Hf3Ni8Ga [R3m, No. 160]
functional: r²SCAN
PDOS(E_F) of hafnium 5d orbitals per eV per atom of Hf: 0.43
PDOS(E_F) of nickel 3d orbitals per eV per atom of Ni: 0.60
PDOS(E_F) of gallium 4s orbitals per eV per atom of Ga: 0.051
PDOS(E_F) of gallium 4p orbitals per eV per atom of Ga: 0.40

Cu3Au3Al2 [Immm]
functional: r²SCAN
nearest-neighbour Au–Al distance: 2.58 Å
nearest-neighbour Cu–Au distance: 2.62 Å
shortest Cu–Cu distance: 2.63 Å

ZrSiSb [P4/nmm]
functional: r²SCAN
ε″ (interband, 3 eV): 22
ε″ (interband, 5 eV): 17

VWPd6 [P-6m2, No. 187]
functional: r²SCAN
incompressibility: 210 GPa